DFT results

Task: estimate the DFT-HSE06 result for a Lu<sub>Ti</sub> center in anatase TiO<sub>2</sub> in #141 (substituted fraction x = 1/10).
Answer: calculated max. energy gap near E<sub>F</sub> 3.052 eV, calculated HOMO-LUMO gap 0.000 eV, total magnetic moment per cell 0.988 Bohr magnetons and largest local magnetic moment (spin contribution) 0.162 Bohr magnetons
When undoped TiO2 (anatase, I41/amd) is measured, the band gap is 3.2 eV.